First-principles data

Calculations on V3O6(PO4) [P-4] with r2SCAN+rVV10 yield a shear modulus G of 43.2 GPa and a Young's modulus of 99.9 GPa.

Calculations on CsBrF4 (cesium tetrafluorobromate) [Immm] with r2SCAN yield a net magnetic moment μ of 0.00 μB per atom.

With r2SCAN, we obtain for Sr2BiTaO6 [P21/c] a calculated Eg (direct) of 2.90 eV.

With r2SCAN+rVV10, we obtain for TlB2N2 [Pmc21] a minimum principal-axis plasma energy ħω_p,min of 2.91 eV, a solar absorption efficiency of a flat surface of 35 %, a −ε′/ε″ (633 nm) of 4.73 and an optical reflectivity at a wavelength of 633 nm of 61 %.

Calculations on LiSi2N3 [Cmc21] with r2SCAN yield a calculated Eg (direct) of 6.19 eV.

Calculations on HgUO4 [R-3m] (temperature: 600, doping: 20) with r2SCAN yield a p-type power factor along the optimal axis relative to the polycrystalline average of 1.21.

With r2SCAN, we obtain for ZrCoSn [P-62m] a net magnetic moment μ of 0.00 μB per atom.

Calculations on ZrSb [P213] with PBEsol, fully quasi-harmonic yield a mean linear thermal expansion coefficient at 300 K (full QHA, PBEsol) of 9.2 ppm/°C.